DFT results

Q: What does r2SCAN+rVV10 give for one Ne atom in amorphous SiOCN containing 11 atomic percent hydrogen (modeled as Si$_{40}$O$_{40}$N$_{18}$C$_{10}$H$_{14}$) (at one cell's lowest site, centred 2.91 Å from the nearest atom of the undisturbed glass, closest contact Ne to H 2.91 Å, at rest) (remark: the glass is a bond-switching model)?
A: The largest harmonic wavenumber of the guest species with the host immobilized is 60 cm⁻¹ and the ω$_{harm}$ of the guest (2nd highest mode, fixed host) is 40 cm⁻¹.

Task: estimate the r2SCAN+rVV10 result for one N2 molecule in vitreous Si$_4$O$_5$N$_2$ (at one cell's bottleneck, in a ring of 6 Si, 3 N and 3 O atoms, centred 1.89 Å from the nearest atom of the undisturbed glass, closest contact N to O 2.50 Å, at the transition state) (remark: a learned potential made the glass).
Answer: largest harmonic wavenumber of the guest species with the host immobilized 2480 cm⁻¹, ω$_{harm}$ of the guest (2nd highest mode, fixed host) 310 cm⁻¹, ω$_{harm}$ of the guest (3rd highest mode, fixed host) 280 cm⁻¹, 4th highest harmonic frequency of the guest (host atoms fixed) 250 cm⁻¹ and 5th highest harmonic frequency of the guest (host atoms fixed) 200 cm⁻¹

Task: estimate the r2SCAN+rVV10 result for one CO molecule in Si$_{22}$C$_{22}$O$_{33}$H$_{66}$ supercell representing low-k OSG (SiCOH) with one terminal methyl per Si (at one cell's bottleneck, centred 1.76 Å from the nearest atom of the undisturbed glass, closest contact O to H 2.34 Å, at the transition state) (remark: the glass is a bond-switching model).
Answer: largest harmonic wavenumber of the guest species with the host immobilized 2150 cm⁻¹, ω$_{harm}$ of the guest (2nd highest mode, fixed host) 200 cm⁻¹, ω$_{harm}$ of the guest (3rd highest mode, fixed host) 180 cm⁻¹, 4th highest harmonic frequency of the guest (host atoms fixed) 130 cm⁻¹ and 5th highest harmonic frequency of the guest (host atoms fixed) 110 cm⁻¹

Q: What does r2SCAN+rVV10 give for one CO2 molecule in hydrogenated amorphous silicon carbonitride (SiCN:H) with 39% H (modelled as Si36N22C28H54) (at one cell's lowest site, centred 2.51 Å from the nearest atom of the undisturbed glass, closest contact O to H 2.20 Å, at rest) (remark: the glass is a bond-switching model; for the intact gas, which may also react with the glass)?
A: The largest harmonic wavenumber of the guest species with the host immobilized is 2400 cm⁻¹, the ω$_{harm}$ of the guest (2nd highest mode, fixed host) is 1350 cm⁻¹, the ω$_{harm}$ of the guest (3rd highest mode, fixed host) is 620 cm⁻¹, the 4th highest harmonic frequency of the guest (host atoms fixed) is 610 cm⁻¹, the 5th highest harmonic frequency of the guest (host atoms fixed) is 120 cm⁻¹ and the 6th highest harmonic frequency of the guest (host atoms fixed) is 90 cm⁻¹.